{"compound": "bismuth pyrotitanate (Bi₂Ti₂O₇)", "space_group": "C2/m, No. 12", "system": "(110)-oriented surface, 11.2-Å-thick slab", "method": "DFT-PBEsol", "ionization potential [eV]": 6.16}